Computed values

| compound | system | functional | remark | initial-state In 1s binding-energy shift (relative to its element's mean in the defect-free film) [eV] | initial-state In 1s binding-energy shift (relative to the same atom without the defect) [eV] |
|---|---|---|---|---|---|
| amorphous InGaZnO$_{4}$ quenched at 270 K/ps | In atom (bonded to 5 O; 2.80 Å from the defect) at an O vacancy (charge 0; the missing O was bonded to 2 In, 1 Ga and 1 Zn; nearest metals Ga at 1.5 Å, Zn at 2.2 Å, In at 2.3 Å, In at 2.8 Å and Ga at 3.3 Å) | r2SCAN meta-GGA | not checked against measurements; a learned potential made the glass; with the core hole its sign may differ | 0.15 | 0.45 |